Calculated properties

compound, symmetry, case, functional, remark, result
4H-SiC, P63mc, "P on Si's site next to interstitial N, 4H polytype, charge +1, spin 1/2, on the quasi-cubic site of Si, about C1 symmetry, nucleus: C with 1 P at 1.79 Å and 3 Si at 1.88 to 1.95 Å, 2.7 Å from the atom with the most spin", DD-PBE0 on HSE06 geometries, -, isotropic ¹³C hyperfine coupling constant 19.3 MHz; b(¹³C) (where A∥ = a + 2b) 3.37 MHz; integrated spin magnetization in the atom's Voronoi volume 0.030 electrons
cubic diamond (carbon), -, "substitutional Cl, charge 0, spin 3/2, about C2v symmetry, nucleus: C with 4 C at 1.52 to 1.55 Å, 4.58 Å from the atom with the most spin, mean of 2 alike", r2SCAN on HSE06 geometries, the ground state is unsure; in a test radical the isotropic part was over 25% off the all-electron value, isotropic ¹³C hyperfine coupling constant 11.7 MHz; b(¹³C) (where A∥ = a + 2b) 0.95 MHz
sapphire (aluminum oxide), -, "C substituting for O, charge 0, spin 1, about C2 symmetry, nucleus: C with 4 Al at 1.94 to 2.09 Å, part of the defect and with the most spin", DD-PBE0 on HSE06 geometries, -, isotropic ¹³C hyperfine coupling constant 20.5 MHz; b(¹³C) (where A∥ = a + 2b) -35.0 MHz; integrated spin magnetization in the atom's Voronoi volume 1.448 electrons